| Crystal | Space group | Method | Result |
|---|---|---|---|
| GaCl2 | Pnna | r2SCAN+rVV10 | hole effective mass in the heaviest direction 11.66 m_0; energy separation to the next band at the valence band maximum 0.06 eV; smallest splitting between the lowest and next conduction bands near the conduction band minimum 0.25 eV; smallest separation ΔE_min to the next band for near-edge hole states 0.00 eV; energy separation between the CBM and the opposite-spin conduction band edge 0.00 eV; energy separation between the VBM and the opposite-spin valence band edge 0.00 eV |
| YTeO3F | P21/m, monoclinic | r2SCAN+rVV10 | hole effective mass in the heaviest direction 19.7 m_0; energy separation to the next band at the valence band maximum 0.06 eV; smallest splitting between the lowest and next conduction bands near the conduction band minimum 1.55 eV; smallest separation ΔE_min to the next band for near-edge hole states 0.00 eV; energy separation between the CBM and the opposite-spin conduction band edge 0.00 eV; energy separation between the VBM and the opposite-spin valence band edge 0.00 eV |
| SbO5As | Pnma, orthorhombic | r2SCAN+rVV10 | hole effective mass in the heaviest direction 26.77 m_0; energy separation to the next band at the valence band maximum 0.00 eV; smallest splitting between the lowest and next conduction bands near the conduction band minimum 1.93 eV; smallest separation ΔE_min to the next band for near-edge hole states 0.00 eV; energy separation between the CBM and the opposite-spin conduction band edge 0.00 eV; energy separation between the VBM and the opposite-spin valence band edge 0.00 eV |
| PbI2O6 | P-3, trigonal | r2SCAN+rVV10 | hole effective mass in the heaviest direction 7.63 m_0; energy separation to the next band at the valence band maximum 0.42 eV; smallest splitting between the lowest and next conduction bands near the conduction band minimum 0.47 eV; smallest separation ΔE_min to the next band for near-edge hole states 0.35 eV |